AuGa₅Te₈ (gold gallium telluride) (C2, #5), conduction electrons; HSE06 + SOC; Seebeck coefficient at 600 K (doping 1e+18 per cm³) -394 μV/K; Seebeck coefficient at 600 K (doping 1e+19 per cm³) -232 μV/K; Seebeck coefficient at 600 K (doping 1e+20 per cm³) -101 μV/K
K₂PbP₄O₁₂ (I-4, #82), conduction electrons; HSE06 + SOC; Seebeck coefficient at 600 K (doping 1e+18 per cm³) -682 μV/K; Seebeck coefficient at 600 K (doping 1e+19 per cm³) -484 μV/K; Seebeck coefficient at 600 K (doping 1e+20 per cm³) -287 μV/K; Seebeck coefficient at 600 K (doping 1e+21 per cm³) -103 μV/K
LiTaO3 (P-1), electrons; HSE06 + SOC; Seebeck coefficient at 600 K (doping 1e+18 per cm³) -831 μV/K; Seebeck coefficient at 600 K (doping 1e+19 per cm³) -632 μV/K; Seebeck coefficient at 600 K (doping 1e+20 per cm³) -434 μV/K; Seebeck coefficient at 600 K (doping 1e+21 per cm³) -235 μV/K
Mg2SiO4 (Fd-3m), holes; HSE06 + SOC; Seebeck coefficient at 600 K (doping 1e+18 per cm³) 900 μV/K; Seebeck coefficient at 600 K (doping 1e+19 per cm³) 701 μV/K; Seebeck coefficient at 600 K (doping 1e+20 per cm³) 503 μV/K; Seebeck coefficient at 600 K (doping 1e+21 per cm³) 304 μV/K
CaY₂Te₄ (calcium yttrium telluride) (P2/m, #10), mobile holes (h⁺); r2SCAN + SOC (remark: The undoped crystal's own electrons and holes change the coefficient by 10 μV/K or more up to 10¹⁹ per cm³ at 900 K, and the second set's often at heavier doping and lower temperature too. Those values hang on the gap, and on giving electrons and holes the same relaxation time. r2SCAN usually makes a gap too narrow. HSE06 gives these bands a gap of 0.90 eV); Seebeck coefficient at 600 K (doping 1e+18 per cm³) 501 μV/K; Seebeck coefficient at 600 K (doping 1e+19 per cm³) 319 μV/K; Seebeck coefficient at 600 K (doping 1e+20 per cm³) 160 μV/K; Seebeck coefficient at 600 K (doping 1e+21 per cm³) 49 μV/K
AlTaS4 (P2/m), electrons; HSE06 + SOC; Seebeck coefficient at 600 K (doping 1e+18 per cm³) -522 μV/K; Seebeck coefficient at 600 K (doping 1e+19 per cm³) -377 μV/K; Seebeck coefficient at 600 K (doping 1e+20 per cm³) -188 μV/K; Seebeck coefficient at 600 K (doping 1e+21 per cm³) -51 μV/K
zincblende cadmium sulfide (F-43m, #216), conduction electrons; r2SCAN + SOC; Seebeck coefficient at 600 K (doping 1e+18 per cm³) -350 μV/K; Seebeck coefficient at 600 K (doping 1e+19 per cm³) -168 μV/K; Seebeck coefficient at 600 K (doping 1e+20 per cm³) -53 μV/K
K₂Sn₂S₅ (potassium tin sulfide) (C2/c, #15), conduction electrons; r2SCAN + SOC; Seebeck coefficient at 600 K (doping 1e+18 per cm³) -616 μV/K; Seebeck coefficient at 600 K (doping 1e+19 per cm³) -418 μV/K; Seebeck coefficient at 600 K (doping 1e+20 per cm³) -229 μV/K; Seebeck coefficient at 600 K (doping 1e+21 per cm³) -77 μV/K
Bi2MgTe4 (R-3m), holes; r2SCAN + SOC (remark: The undoped crystal's own electrons and holes change the coefficient by 10 μV/K or more up to 10¹⁸ per cm³ at 300 K, up to 10¹⁹ at 600 K and up to 10²⁰ at 900 K, and the second set's often at heavier doping and lower temperature too. Those values, of which some even have their sign reversed, hang on the gap, and on giving electrons and holes the same relaxation time. r2SCAN usually makes a gap too narrow. HSE06 gives these bands a gap of 0.16 eV); Seebeck coefficient at 600 K (doping 1e+18 per cm³) -58 μV/K; Seebeck coefficient at 600 K (doping 1e+19 per cm³) 134 μV/K; Seebeck coefficient at 600 K (doping 1e+20 per cm³) 140 μV/K; Seebeck coefficient at 600 K (doping 1e+21 per cm³) 95 μV/K
Ni2In-type CaF2 (P63/mmc), holes; r2SCAN + SOC; Seebeck coefficient at 600 K (doping 1e+18 per cm³) 782 μV/K; Seebeck coefficient at 600 K (doping 1e+19 per cm³) 584 μV/K; Seebeck coefficient at 600 K (doping 1e+20 per cm³) 388 μV/K; Seebeck coefficient at 600 K (doping 1e+21 per cm³) 204 μV/K
lanthanum hafnate pyrochlore, conduction electrons; r2SCAN + SOC; Seebeck coefficient at 600 K (doping 1e+18 per cm³) -825 μV/K; Seebeck coefficient at 600 K (doping 1e+19 per cm³) -627 μV/K; Seebeck coefficient at 600 K (doping 1e+20 per cm³) -428 μV/K; Seebeck coefficient at 600 K (doping 1e+21 per cm³) -225 μV/K
orthorhombic barium disilicide, mobile holes (h⁺); HSE06 + SOC; Seebeck coefficient at 600 K (doping 1e+18 per cm³) 594 μV/K; Seebeck coefficient at 600 K (doping 1e+19 per cm³) 397 μV/K; Seebeck coefficient at 600 K (doping 1e+20 per cm³) 213 μV/K; Seebeck coefficient at 600 K (doping 1e+21 per cm³) 79 μV/K
FeSi-type PtAl, conduction electrons; r2SCAN + SOC (remark: The undoped crystal's own electrons and holes change the coefficient by 10 μV/K or more up to 10²¹ per cm³ at 300 K, up to 10²¹ at 600 K and up to 10²¹ at 900 K, and the second set's often at heavier doping and lower temperature too. Those values, of which some even have their sign reversed, hang on the overlap, and on giving electrons and holes the same relaxation time. HSE06 gives these bands no gap); Seebeck coefficient at 600 K (doping 1e+18 per cm³) 34 μV/K; Seebeck coefficient at 600 K (doping 1e+19 per cm³) 33 μV/K; Seebeck coefficient at 600 K (doping 1e+20 per cm³) 32 μV/K; Seebeck coefficient at 600 K (doping 1e+21 per cm³) 6 μV/K
AgPS (Pnma, #62), conduction electrons; HSE06 + SOC; Seebeck coefficient at 600 K (doping 1e+18 per cm³) -644 μV/K; Seebeck coefficient at 600 K (doping 1e+19 per cm³) -447 μV/K; Seebeck coefficient at 600 K (doping 1e+20 per cm³) -250 μV/K; Seebeck coefficient at 600 K (doping 1e+21 per cm³) -70 μV/K
AgScSnS₄ (silver scandium tin sulfide) (Imma, #74), conduction electrons; HSE06 + SOC; Seebeck coefficient at 600 K (doping 1e+18 per cm³) -401 μV/K; Seebeck coefficient at 600 K (doping 1e+19 per cm³) -213 μV/K; Seebeck coefficient at 600 K (doping 1e+20 per cm³) -78 μV/K
CaIn2P2 (R-3m), holes; r2SCAN + SOC (remark: The undoped crystal's own electrons and holes change the coefficient by 10 μV/K or more up to 10¹⁸ per cm³ at 900 K, and the second set's often at heavier doping and lower temperature too. Those values hang on the gap, and on giving electrons and holes the same relaxation time. r2SCAN usually makes a gap too narrow. HSE06 gives these bands a gap of 1.13 eV); Seebeck coefficient at 600 K (doping 1e+18 per cm³) 454 μV/K; Seebeck coefficient at 600 K (doping 1e+19 per cm³) 260 μV/K; Seebeck coefficient at 600 K (doping 1e+20 per cm³) 98 μV/K
AgAlTeS (Cc, #9), mobile holes (h⁺); r2SCAN + SOC; Seebeck coefficient at 600 K (doping 1e+18 per cm³) 686 μV/K; Seebeck coefficient at 600 K (doping 1e+19 per cm³) 489 μV/K; Seebeck coefficient at 600 K (doping 1e+20 per cm³) 302 μV/K; Seebeck coefficient at 600 K (doping 1e+21 per cm³) 142 μV/K
BaMg₃Sn₂ intermetallic (C2/m, #12), conduction electrons; r2SCAN + SOC (remark: The undoped crystal's own electrons and holes change the coefficient by 10 μV/K or more up to 10²¹ per cm³ at 300 K, up to 10²¹ at 600 K and up to 10²¹ at 900 K, and the second set's often at heavier doping and lower temperature too. Those values, of which some even have their sign reversed, hang on the overlap, and on giving electrons and holes the same relaxation time. r2SCAN can close a real gap. HSE06 gives these bands no gap); Seebeck coefficient at 600 K (doping 1e+18 per cm³) 17 μV/K; Seebeck coefficient at 600 K (doping 1e+19 per cm³) 17 μV/K; Seebeck coefficient at 600 K (doping 1e+20 per cm³) 16 μV/K; Seebeck coefficient at 600 K (doping 1e+21 per cm³) -3 μV/K
Cu₂ZnSiTe₂S₂ (C2, #5), mobile holes (h⁺); HSE06 + SOC; Seebeck coefficient at 600 K (doping 1e+18 per cm³) 621 μV/K; Seebeck coefficient at 600 K (doping 1e+19 per cm³) 426 μV/K; Seebeck coefficient at 600 K (doping 1e+20 per cm³) 253 μV/K; Seebeck coefficient at 600 K (doping 1e+21 per cm³) 127 μV/K
RhSbSe (P2₁3, #198), conduction electrons; HSE06 + SOC; Seebeck coefficient at 600 K (doping 1e+18 per cm³) -738 μV/K; Seebeck coefficient at 600 K (doping 1e+19 per cm³) -539 μV/K; Seebeck coefficient at 600 K (doping 1e+20 per cm³) -343 μV/K; Seebeck coefficient at 600 K (doping 1e+21 per cm³) -159 μV/K
BaZn₂O₃ (barium zinc oxide) (Immm, #71), conduction electrons; r2SCAN + SOC; Seebeck coefficient at 600 K (doping 1e+18 per cm³) -441 μV/K; Seebeck coefficient at 600 K (doping 1e+19 per cm³) -248 μV/K; Seebeck coefficient at 600 K (doping 1e+20 per cm³) -91 μV/K
CaSc2Se4 (P2/m), holes; HSE06 + SOC; Seebeck coefficient at 600 K (doping 1e+18 per cm³) 513 μV/K; Seebeck coefficient at 600 K (doping 1e+19 per cm³) 319 μV/K; Seebeck coefficient at 600 K (doping 1e+20 per cm³) 157 μV/K; Seebeck coefficient at 600 K (doping 1e+21 per cm³) 61 μV/K
BaAuScSe₃ (barium gold scandium selenide) (P2₁/m, #11), conduction electrons; HSE06 + SOC; Seebeck coefficient at 600 K (doping 1e+18 per cm³) -545 μV/K; Seebeck coefficient at 600 K (doping 1e+19 per cm³) -348 μV/K; Seebeck coefficient at 600 K (doping 1e+20 per cm³) -154 μV/K; Seebeck coefficient at 600 K (doping 1e+21 per cm³) -36 μV/K
Hg2SnSiP4 (I-4), holes; HSE06 + SOC; Seebeck coefficient at 600 K (doping 1e+18 per cm³) 638 μV/K; Seebeck coefficient at 600 K (doping 1e+19 per cm³) 441 μV/K; Seebeck coefficient at 600 K (doping 1e+20 per cm³) 252 μV/K; Seebeck coefficient at 600 K (doping 1e+21 per cm³) 102 μV/K
ordered W₀.₇₅Mo₀.₂₅S₂ (P-6m2, #187), conduction electrons; HSE06 + SOC; Seebeck coefficient at 600 K (doping 1e+18 per cm³) -579 μV/K; Seebeck coefficient at 600 K (doping 1e+19 per cm³) -383 μV/K; Seebeck coefficient at 600 K (doping 1e+20 per cm³) -206 μV/K; Seebeck coefficient at 600 K (doping 1e+21 per cm³) -99 μV/K
potassium hexafluoropalladate(IV) (K₂PdF₆) (P-3m1, #164), conduction electrons; HSE06 + SOC; Seebeck coefficient at 600 K (doping 1e+18 per cm³) -828 μV/K; Seebeck coefficient at 600 K (doping 1e+19 per cm³) -630 μV/K; Seebeck coefficient at 600 K (doping 1e+20 per cm³) -431 μV/K; Seebeck coefficient at 600 K (doping 1e+21 per cm³) -231 μV/K
Cu₃VSeS₃ (R3m, #160), conduction electrons; r2SCAN + SOC (remark: The undoped crystal's own electrons and holes change the coefficient by 10 μV/K or more up to 10¹⁹ per cm³ at 900 K, and the second set's often at heavier doping and lower temperature too. Those values, of which some even have their sign reversed, hang on the gap, and on giving electrons and holes the same relaxation time. r2SCAN usually makes a gap too narrow. HSE06 gives these bands a gap of 1.88 eV); Seebeck coefficient at 600 K (doping 1e+18 per cm³) -772 μV/K; Seebeck coefficient at 600 K (doping 1e+19 per cm³) -574 μV/K; Seebeck coefficient at 600 K (doping 1e+20 per cm³) -377 μV/K; Seebeck coefficient at 600 K (doping 1e+21 per cm³) -188 μV/K
Mg(ClO₃)₂·2H₂O (P2₁/c, #14), conduction electrons; HSE06 + SOC; Seebeck coefficient at 600 K (doping 1e+18 per cm³) -763 μV/K; Seebeck coefficient at 600 K (doping 1e+19 per cm³) -564 μV/K; Seebeck coefficient at 600 K (doping 1e+20 per cm³) -368 μV/K; Seebeck coefficient at 600 K (doping 1e+21 per cm³) -184 μV/K
calcium peroxide (CaO₂) (Immm, #71), mobile holes (h⁺); r2SCAN + SOC; Seebeck coefficient at 600 K (doping 1e+18 per cm³) 707 μV/K; Seebeck coefficient at 600 K (doping 1e+19 per cm³) 509 μV/K; Seebeck coefficient at 600 K (doping 1e+20 per cm³) 314 μV/K; Seebeck coefficient at 600 K (doping 1e+21 per cm³) 145 μV/K
Al₂Se₅ (aluminum selenide) (C2/m, #12), conduction electrons; r2SCAN + SOC; Seebeck coefficient at 600 K (doping 1e+18 per cm³) -583 μV/K; Seebeck coefficient at 600 K (doping 1e+19 per cm³) -386 μV/K; Seebeck coefficient at 600 K (doping 1e+20 per cm³) -200 μV/K; Seebeck coefficient at 600 K (doping 1e+21 per cm³) -35 μV/K
Ba₂PtZrO₆ (barium platinum zirconium oxide) (Fm-3m, #225), conduction electrons; HSE06 + SOC; Seebeck coefficient at 600 K (doping 1e+18 per cm³) -689 μV/K; Seebeck coefficient at 600 K (doping 1e+19 per cm³) -491 μV/K; Seebeck coefficient at 600 K (doping 1e+20 per cm³) -293 μV/K; Seebeck coefficient at 600 K (doping 1e+21 per cm³) -102 μV/K
Sr₂SnSe₃ (strontium tin selenide) (Immm, #71), conduction electrons; HSE06 + SOC; Seebeck coefficient at 600 K (doping 1e+18 per cm³) -586 μV/K; Seebeck coefficient at 600 K (doping 1e+19 per cm³) -388 μV/K; Seebeck coefficient at 600 K (doping 1e+20 per cm³) -199 μV/K; Seebeck coefficient at 600 K (doping 1e+21 per cm³) -57 μV/K